First-principles data

Task: estimate the r2SCAN on HSE06 geometries result for Ru on Si's site in 4H-SiC [P63mc] (4H polytype, charge -1, spin 1/2, on the hexagonal site of Si, about Cs symmetry, nucleus: C with 4 Si at 1.88 to 1.90 Å, 4.77 Å from the atom with the most spin) (remark: in a test radical the isotropic part was over 25% off the all-electron value).
Answer: isotropic ¹³C hyperfine coupling a 16.5 MHz and axial ¹³C hyperfine coupling b (A∥ = a + 2b) 1.27 MHz